formula  symmetry  theory  n  Δn  expt.
BaBe2(PO4)2  C2/c  r2SCAN, of the electrons alone, at long wavelengths  1.586  0.027  BaBe2(PO4)2 (minjiangite, P6/mmm): refractive index 1.602 (single crystal, at 589 nm, along c)
ZrPtSn  F-43m  r2SCAN, of the electrons alone  3.949  0.000  -
La2O2Se  P-3m1  r2SCAN, of the electrons alone, at long wavelengths  2.272  0.032  -
Cu3P  Pm-3m  r2SCAN, of the electrons alone, at long wavelengths  2.980  0.000  -